Compound, System, Theory, Remark, "Integral reaction energy at this coverage, averaged from zero coverage [eV]", Mean differential reaction energy over the coverage step from 0.8 per nm² to this coverage [eV]
"rearranged form of hydroxylated tetragonal SrTiO3(001), SrO-ended, with OH that bridge two Sr and lattice OH, after replacing 1.7 OH per nm² by Cl", "reaction OH(surface) + HCl(g) → Cl(surface) + H2O(g), 1.21 nm² cell", rev-vdW-DF2//r²SCAN+rVV10, not checked against measurements, -0.98, -0.94